Calculated properties

Q: What does r²SCAN+rVV10 give for a surface Hf atom (bonded to 6 O, and to O of the adsorbate; 3.0 Å below the adsorbate-free surface's top heavy atom) beside the adsorbed product of the step O-H* + MoO2Cl2 → O-MoO2Cl* + HCl on am-HfO2 with a surface OH concentration of 6.7 per nm² (coverage 0.84 per nm²) (remark: one small patch, and a learned potential made the glass; the product may have lower forms)?
A: The d_min(Hf–O) is 2.05 Å, the longest Hf-O bond distance is 2.22 Å and the bond length between surface Hf and adsorbate O is 2.15 Å.